First-principles data

Q: What does r²SCAN give for niobium boride (Nb3B4) in Immm (remark: not checked against measurements)?
A: The squared Drude plasma frequency (ħω_p)² along a is 39.9 eV², the square of the intraband plasma energy along the b axis is 32.5 eV² and the square of the intraband plasma energy along the c axis is 29.5 eV².

Task: estimate the r²SCAN result for lanthanum copper silicide (LaCu2Si2) in I4/mmm (remark: not checked against measurements).
Answer: squared Drude plasma frequency (ħω_p)² along a 24.7 eV² and square of the intraband plasma energy along the c axis 26.0 eV²